DFT results

r2SCAN+rVV10 predicts that Sr3Ge2As4 (space group #15) has a relative mass taken up as O2 in the first step of 10.2 %. r2SCAN gives IrSiP (space group #31) a relative mass taken up as O2 in the first step of 2.1 %. r2SCAN gives CdAs2P2 (space group P21/c) a relative mass taken up as O2 in the first step of 11.5 %. r2SCAN+D4 predicts that iridium ditelluride (IrTe2) (space group #164) has a relative mass taken up as O2 in the first step of 21.5 %. r2SCAN+rVV10 predicts that ZnHgS2 (space group #122) has a relative mass taken up as O2 in the first step of 19.4 %. r2SCAN+rVV10 predicts that Ge2As2Te (space group #36) has a relative mass taken up as O2 in the first step of 7.6 %. r2SCAN+rVV10 gives TiCu2BaS4 (space group #3) a relative mass taken up as O2 in the first step of 3.6 %. r2SCAN+rVV10 predicts that AuPtSe3 (space group #10) has a relative mass taken up as O2 in the first step of 5.1 %. r2SCAN predicts that DyPtSi (space group Pnma) has a relative mass taken up as O2 in the first step of 3.1 %. r2SCAN predicts that SnTb2S5 (space group #55) has a relative mass taken up as O2 in the first step of 1.8 %. r2SCAN+rVV10 predicts that Rb3SbSe4 (space group #217) has a relative mass taken up as O2 in the first step of 6.3 %. r2SCAN+rVV10 gives Sn2SeS3 (space group #6) a relative mass taken up as O2 in the first step of 3.9 %. r2SCAN+rVV10 predicts that TlBiSe2 (space group Fd-3m) has a relative mass taken up as O2 in the first step of 2.8 %. r2SCAN gives Bi2S11 (space group #2) a relative mass taken up as O2 in the first step of 24.9 %.